Computed values

HSE06 gives the (100) surface of C8H12CoN2O4S in Pmc21 (ending in O over CoSO2, from the bulk band edges) an electron affinity χ of 3.6 eV.

r²SCAN gives a Sc–Ta defect pair (Sc_{Hf}–Ta_{Hf}) in o-HfO2 in Pca21 a (0/+1) donor level above the valence band of -0.06 eV, a (-1/0) acceptor level above the valence band of 4.11 eV and a (-2/-1) double acceptor level above the valence band of 4.51 eV.